DFT results

Ca2Sn2AsP [P4mm], (110) surface, 5.9 Å film | r2SCAN meta-GGA | vacuum work function 4.0 eV
HgSSe4Zn4 [R3m], As incorporated on the Se sublattice (AsSe) (site 1 of 4), 1 out of 12 | PET-OMat-S+D3(BJ) (machine-learned potential) | substitution energy 1.8 eV
ZrAuNi4 intermetallic [F-43m] | SevenNet-0 (machine-learned potential) | ν (Hill average) 0.359 | polycrystalline longitudinal sound velocity 4.892 km/s | shear sound speed (polycrystalline) 2.295 km/s | θD from elastic constants 324.0 K
CdInSbS [R3m], (11-20) surface, 6.6 Å film | PBEsol+D3(BJ) | theoretical direct band gap 1.268 eV